- Sr₄Ti₃O₁₀:Ba (Ruddlesden-Popper structure, 1 Ba in place of Sr per 2 f.u.), stress-free, space group Amm2: r²SCAN+rVV10 (remark: not checked against measurements) effective co-ordination number of barium 12.0, max. Ba displacement from ideal site 0.01 Å, ⟨Ti–X⟩ bond length 1.958 Å, shortest Ti–X bond (X = any bonded atom) 1.934 Å, effective co-ordination number of titanium 6, max. Ti displacement from ideal site 0.08 Å